Computed values

When barium fluoride (Fm-3m) (at the lattice parameters of SrF<sub>2</sub>) is calculated with PET-OMat-S (machine-learned potential), the min. optical phonon freq. at Γ (imag. as negative) is 276.9 cm^-1. When Co<sub>3</sub>Al<sub>5</sub> (Pm) is calculated with PET-OMat-S (machine-learned potential), the min. optical phonon freq. at Γ (imag. as negative) is 79.96 cm^-1. We ran DFT (PBEsol) on Mg<sub>2</sub>ZnO<sub>3</sub> (Immm) ((001)-plane biaxial strain: +4.5%) and found that its min. optical phonon freq. at Γ (imag. as negative) is 150.6 cm^-1, its average electronic part of the relative permittivity is 3.955 and its n<sub>avg</sub> (long-wavelength limit, mean over directions) is 1.989. When Sr2NCl (R-3m) is calculated with DFT (PBE), the min. optical phonon freq. at Γ (imag. as negative) is 102.0 cm^-1, the average electronic part of the relative permittivity is 4.676 and the n<sub>avg</sub> (long-wavelength limit, mean over directions) is 2.163.